{"compound": "BaSrPb2O6", "space_group": "Imm2", "method": "SevenNet-0 (machine-learned potential)", "remark": "doubtful: the cell and its end members may not have kept one structure", "energy of mixing ΔE_mix (reference states: BaPbO3 and SrPbO3, both in space group Imma) [meV per atom]": 4.043}